First-principles data

1. theta-Al₂O₃, oxygen-site fluorine neighboring aluminum-site hafnium, lowest formation energy configuration for each q: r2SCAN (remark: the supercell may bias an open shell's anisotropy; not checked against measurements) strain derivative of the defect formation energy, dE_f/dε, for biaxial tension in the (001) plane, q = -1, E_F at the VBM -275 meV/%, ∂E_form/∂ε for [100] uniaxial loading with free lateral relaxation, tensile strain positive, charge -1, Fermi energy at the VBM -94 meV/%
2. cassiterite (SnO₂), tin-site antimony neighboring a tin monovacancy, lowest formation energy configuration for each q: HSE06 (remark: the supercell may bias an open shell's anisotropy; not checked against measurements) strain derivative of the defect formation energy, dE_f/dε, for biaxial tension in the (001) plane, q = -2, E_F at the VBM -127 meV/%, rate of change of the formation energy with uniaxial-stress tensile strain along [100], q = -2, Fermi energy at the valence band edge, lowest value over orientations -35 meV/%, formation energy change per unit tensile strain under [100] uniaxial stress, highest value over orientations, q = -2, E_F at the valence band maximum -18 meV/%